Computed values

Task: estimate the r²SCAN+rVV10 result for platinum tungsten selenide (PtWSe4) (space group C2/m).
Answer: magnetic moment 0.00 Bohr magnetons per atom

Q: What does r²SCAN+rVV10 give for BiS4Te (space group C2/m)?
A: The magnetic moment is 0.00 Bohr magnetons per atom.

Q: What does DFT (r2SCAN) give for manganese cobalt aluminum carbide (Mn2CoAlC) (space group P4/mmm)?
A: The magnetic moment is 1.44 Bohr magnetons per atom.

Q: What does DFT (r2SCAN) give for ordered Sr0.6Ca0.4O (space group P4/nmm)?
A: The magnetic moment is 0.00 Bohr magnetons per atom.

Task: estimate the r²SCAN+rVV10 result for Tl4SnS3 (space group Pna21).
Answer: magnetic moment 0.00 Bohr magnetons per atom

Q: What does r²SCAN+rVV10 give for ScSbSe2 (space group C2/m)?
A: The magnetic moment is 0.00 Bohr magnetons per atom.

Q: What does DFT (r2SCAN) give for barium strontium copper selenide (Ba3SrCu2Se4) (space group P6_322)?
A: The magnetic moment is 0.00 Bohr magnetons per atom.

Task: estimate the DFT (r2SCAN) result for intermetallic NaZn2 (space group Fd-3m).
Answer: magnetic moment 0.00 Bohr magnetons per atom

Task: estimate the DFT (r2SCAN) result for intermetallic CoNi7 (space group Im-3m).
Answer: magnetic moment 0.79 Bohr magnetons per atom

Task: estimate the r²SCAN+rVV10 result for AsLa4O2 (space group P3m1) (remark: the magnetic order is undecided).
Answer: magnetic moment 0.14 Bohr magnetons per atom

Task: estimate the hybrid DFT (HSE06) result for lead nickelate (space group R3c).
Answer: magnetic moment 0.00 Bohr magnetons per atom

Task: estimate the DFT (r2SCAN) result for intermetallic V2MoIn (space group Fm-3m).
Answer: magnetic moment 0.00 Bohr magnetons per atom

Task: estimate the r²SCAN+rVV10 result for Sc2SiTe5 (space group P-31m).
Answer: magnetic moment 0.00 Bohr magnetons per atom

Task: estimate the DFT (r2SCAN) result for hexagonal perovskite Ba5O15Ta4.
Answer: magnetic moment 0.00 Bohr magnetons per atom

Q: What does r²SCAN+U give for Na2CuO2 (space group Cmc21)?
A: The magnetic moment is 0.00 Bohr magnetons per atom.

Task: estimate the DFT (r2SCAN) result for intermetallic V4MnFe3 (space group P4/mmm).
Answer: magnetic moment 0.66 Bohr magnetons per atom